Simulation summary

MACE-MPA-0 (machine-learned potential) run on Al₁₀Ir₃NiCo₄Pt₂ (Cm) (remark: doubtful: the cell and its end members may not have kept one structure) finished: PtCo₂Ni₂Al₅–PtCo₂Ir₂Al₅ mixing energy (R3m endmembers as reference) = 5.407 meV per atom
DFT-r2SCAN run on Al₅IrNiCo₂Pt (Cm) (remark: doubtful: the reference from which the result counts may be unsound) finished: PtCo₂Ni₂Al₅–PtCo₂Ir₂Al₅ mixing energy (R3m endmembers as reference) = -14.03 meV per atom